{"formula": "ThSb2", "sg": "P4/nmm", "xc": "r2SCAN+SOC", "formation energy per atom [eV/atom]": -0.93}
{"formula": "C2GeSi", "sg": "R3m, No. 160", "xc": "LDA", "remark": "doubtful: it includes the strain energy of another functional's geometry", "formation energy per atom [eV/atom]": 0.07}
{"formula": "PdPtSe2", "sg": "P-3m1, No. 164", "xc": "GGA-PBEsol", "formation energy per atom [eV/atom]": -0.21}
{"formula": "ScPb2NbO6", "sg": "Pmm2", "xc": "r²SCAN", "formation energy per atom [eV/atom]": -2.55}
{"formula": "NaO6ScTi2", "sg": "I-42m, No. 121", "xc": "SevenNet-l3i5 (machine-learned potential)", "formation energy per atom [eV/atom]": -2.89}
{"formula": "GeBiSbTe4", "sg": "I-4m2", "xc": "GGA-PBE", "formation energy per atom [eV/atom]": -0.03}
{"formula": "Ge2BiSbSe5", "sg": "R3m", "xc": "r2SCAN+rVV10", "formation energy per atom [eV/atom]": -0.25}
{"formula": "Eu3Ge2Pd6", "sg": "Im-3m, No. 229", "xc": "PBE+U", "formation energy per atom [eV/atom]": -0.66}
{"formula": "MoN2Ti", "sg": "Pmm2, No. 25", "xc": "GGA-PBEsol", "formation energy per atom [eV/atom]": -1.29}
{"formula": "CoCrO3", "sg": "R32, No. 155", "xc": "GGA-PBE", "formation energy per atom [eV/atom]": -1.51}
{"formula": "Si4TiV", "sg": "Amm2, No. 38", "xc": "GGA-PBE", "formation energy per atom [eV/atom]": -0.41}
{"formula": "Li3NiC4", "sg": "Immm", "xc": "GGA-PBEsol", "formation energy per atom [eV/atom]": 0.20}
{"formula": "HgSe6Zn5", "sg": "Pm, No. 6", "xc": "PBEsol+D3(BJ)", "remark": "doubtful: it includes the strain energy of another functional's geometry", "formation energy per atom [eV/atom]": -0.51}
{"formula": "Ta2MoRu3Si3", "sg": "Amm2", "xc": "r2SCAN+rVV10", "remark": "doubtful: it includes the strain energy of another functional's geometry", "formation energy per atom [eV/atom]": -0.58}
{"formula": "Se5TaV", "sg": "I4mm, No. 107", "xc": "GGA-PBE", "remark": "doubtful: it includes the strain energy of another functional's geometry", "formation energy per atom [eV/atom]": -0.18}
{"formula": "CGeMoSn", "sg": "Pmm2, No. 25", "xc": "GGA-PBEsol", "formation energy per atom [eV/atom]": 0.65}